Calculated properties

We ran GGA-PBEsol on Pb$_2$HfBa$_3$O$_9$ (Amm2) and found that its volume is 15 Å³ per atom.